First-principles data

the oxidation of the Si–Si bond in the silicon cluster model Si(SiH3)(OH)2-SiH3 by HO2⁻ in aqueous solution (stepwise oxidation, etchant concentration 1 mol/L, no extra explicit H2O) was studied in r2SCAN-D4/SMD//B3LYP-D4 (remark: this method missed its lab check; with so few waters the separated reactants lie too high, so the etchant seems too reactive), where its reactant-complex free energy at 25 °C, referenced to the free reactants equals -41.0 kJ/mol, its Gibbs energy of activation for TS1 measured from the separated reactants (Si-O formation and H transfer, 25 °C) equals -9.6 kJ/mol, its ΔG of the adduct intermediate with respect to the separate reactants at 25 °C equals -43.8 kJ/mol, its G(TS2) − G(separated reactants) at 25 °C (TS2: Si–O formation, Si–Si and O–O cleavage) equals -58.5 kJ/mol and its Gibbs free energy of the product complex relative to the separated reactants at 25 °C equals -576.5 kJ/mol.
The reaction SiH4(g) → SiH3* + H* (dissociative adsorption; SiH3 goes to the N atom and H to the Ga atom) at two top atoms that face each other across a trough (bare Ga and bare N) on clean GaN(10-10) (1.32 nm² cell) was studied in r2SCAN+rVV10, where its zero-point energy correction to the adsorption energy before reaction equals 0.05 eV and its ΔZPE of reaction (separated reactants → product) equals 0.05 eV.
The etch step F2(g) → F (on 1 Ge) + F (on 1 O) (F2 breaking its F-F bond) on bare rutile GeO2(110) (1.07 nm² cell) was studied in RPBE//r2SCAN+rVV10 (remark: not checked against measurements; sensitive to the slab's thickness), where its binding energy of the reactant to the surface (negative if bound) equals 0.16 eV and its ΔE_rxn from isolated reactants to product equals -1.61 eV.
Within rev-vdW-DF2//r2SCAN+rVV10, the etch step (*Ge)2(*GeBr)GeBr + H(g) → (*Ge)(*GeBr)GeHBr + *Ge• (H• breaking the Ge-Ge back bond) on bromine-passivated Ge(100)-2×1 surface with one bromine atom on each dimer atom (supercell cross-section 1.28 nm²) (remark: not checked against measurements) is found to have a binding energy of the reactant to the surface (negative if bound) of -0.09 eV and a ΔE_rxn from isolated reactants to product of -1.10 eV.
Within r2SCAN+rVV10, the band of the O-H stretch of OH bonded to Ga (one mode per cell) at the reacting site before the step O-ZrCl3* + H2O → O-ZrCl2(OH)* + HCl (earlier: ZrCl4 binds at O-H and loses Cl as HCl) on amorphous InGaZnO4 with a surface OH density of 6.9 nm⁻² (supercell cross-section 1.2 nm²) (remark: such values missed their lab check in r2SCAN+rVV10; one small patch, and a learned potential made the glass; other bonds also changed, which the equation doesn't show) is found to have a wave number (harmonic) of 3798 1/cm, an anharmonic frequency (Morse estimate) of 3612 1/cm and a harmonic vibrational frequency upon H-to-D isotopic substitution of 2765 1/cm.
an additional C atom in a-Ti42C17N41 (in one cell, at the highest saddle of the easiest endless path, with nearby atoms N 1.37, Ti 2.12, Ti 2.16, Ti 2.68 Å away) was studied in r2SCAN (remark: a learned potential made the glass), where its q_Bader(C) equals 0.01 e, its approximate partial atomic volume of carbon equals 2.1 Å3 and its maximum host-atom displacement (C atom) equals 0.26 Å.
The band of the Si-O stretch of OH bonded to Si (the lower in wavenumber of 2 such; 5 modes per cell) on α-quartz SiO2(10-10) with 7.6 vicinal silanols per nm² (1.3 nm² cell) was studied in rev-vdW-DF2 (remark: such values missed their lab check in r2SCAN+rVV10), where its intensity-weighted ⟨ν̃_harm⟩ equals 869 1/cm.
Within RPBE on r2SCAN geometries, dissolved Ti in Nb4N3 (I4/mmm) (rich limits set by the pure elements or spontaneous vacancies, ignoring other compounds) (remark: not checked against measurements) is found to have a Nb-rich equilibrium activation enthalpy of interstitial diffusion, with its most stable site as the zero of energy of 8.47 eV and a N-rich equilibrium activation enthalpy of interstitial diffusion, with its most stable site as the zero of energy of 9.84 eV.
Co(PF3)3(a) → Co(PF3)2(a) + PF3(a), CoSi2(110), Co/Si termination was studied in rev-vdW-DF2, where its transition-state Co–P bond length for the bond being broken equals 2.17 Å, its absolute value of the transition-state imaginary frequency, frozen slab equals 36 1/cm, its q_Bader(ads) at the TS equals -0.32 e and its zero-point energy correction to the forward activation energy equals -0.02 eV.
the reaction Ru(acac)2(CO)2* → Ru(CH3C(O)CC(CH3)O)(acac)(CO)2* + H* on Al-terminated RuAl(100) precovered with 11.2 H per nm² (1.61 nm² cell, acac: acetylacetonate) was studied in harmonic transition-state theory on RPBE//rev-vdW-DF2 (remark: the barrier may be far too high, as the path may not begin at the reactant's lowest pose; any barrier to entering the layer is left out; may be too fast, as any rise to the separated fragments isn't counted), where its log10 of the probability of reaction per impinging gas molecule at 300 °C, provided the layer does not block it equals -4.2.
A Zn atom (with a share of the trapped electrons; neighbours O at 2.02, 2.02 and 2.04 Å; nearest metal In at 2.75 Å; 1.69 Å from the defect) at an O vacancy (charge 0; the missing O was bonded to 3 In and 1 Zn; nearest metals Zn at 1.7 Å, In at 2.0 Å, In at 2.2 Å, In at 2.8 Å and Zn at 3.0 Å) in a-InGaZnO (In:Ga:Zn = 5:1:3) was studied in r2SCAN (remark: a learned potential made the glass; it may ionize in a larger cell), where its change in s-orbital occupation in the atomic sphere relative to the same atom in the defect-free structure equals 0.06.
A Mg–O defect pair (Mg_Si–O_C) in 4H-silicon carbide (P6_3mc, no. 186) (energetically preferred configuration in each charge state) was studied in HSE06 (remark: not checked against measurements), where its (0/−) level relative to the valence band maximum equals 2.99 eV, its dε(0/-1)/dP, referenced to the VBM equals 19 meV/GPa and its pressure coefficient of the (0/-1) transition level relative to the conduction band, as depth below the CBM equals -17 meV/GPa.
Within r2SCAN, a Si3≡Si• dangling bond near the Al2O3/Si(001) interface (0.5 Å into the Si from interface 2, the lower (001) face of Si against Al2O3, total charge 0, reaction: among the atoms of Si• + HCl, a step that breaks O-H) (remark: one path at one site in one model; a more direct path may be much lower; the start was held apart, and is no minimum; more than one step, with one saddle converged; the path dips below its end; the start differs between HSE06 and r2SCAN; only H's modes are counted; not checked against measurements) is found to have a forward-barrier shift from zero-point motion with hydrogen of -0.133 eV, a ZPE correction to Ea,fwd with D in place of H of -0.094 eV, a ΔZPE of the reverse barrier with hydrogen of 0.101 eV, a ΔE_ZPE,rev (D) of 0.071 eV, a ZPE(final state) − ZPE(initial state), H isotope of -0.234 eV and a ZPE correction to the reaction energy (D) of -0.165 eV.
hydrolytic Si–O bond scission by water alone in aqueous SiF3-OSn(OH)3 (a molecular model of tin silicate) (extra explicit H2O: 3, medium: pure water, mechanism: associative) was studied in ωB97M-V/SMD//B3LYP-D4 (remark: this method missed its lab check; no saddle was found, so a constrained structure stands in for it; includes the metal's uptake of water; the metal may hold too few waters; forms with a further bridge, which can be much lower, were left out), where its ΔG(isolated reactants → Si–O cleavage TS4) at 25 °C equals -19.0 kJ/mol.
SiHCl3* scission to SiHCl2* + Cl* on Si-terminated NiSi2 (111) precovered by 8.7 Cl nm⁻² (cell cross-section 1.15 nm^2) was studied in RPBE//rev-vdW-DF2 (remark: the barrier may be too high, as the path starts above the reactants' lowest state; the surface itself rearranges; the layer rearranges into a higher form than its reference, and a lower one may exist; it binds differently on the clean surface), where its ETS(covered) − ETS(clean), both relative to the gas phase equals 3.45 eV.
the reaction Si2Cl6* → 2 SiCl3* on Ni/Si-terminated NiSi(111) precovered with 5.2 Cl per nm² (cell cross-section 1.16 nm^2) was studied in rev-vdW-DF2 (remark: this method missed its lab check on clean surfaces' barriers; the search may have missed a lower arrangement of the layer; only an estimate, as no saddle converged), where its reaction barrier measured from the adsorbed reactant equals 2.61 eV and its apparent activation energy relative to the gas-phase reactant equals 2.15 eV.